{"formula": "Cu3Ti3S8", "sg": "R-3m", "xc": "GGA-PBEsol", "formation energy per atom [eV/atom]": -0.96}
{"formula": "orthorhombic CrI2O10Th", "sg": "P2_12_12_1, no. 19", "xc": "r2SCAN+rVV10", "volume [Å3/atom]": 14.5}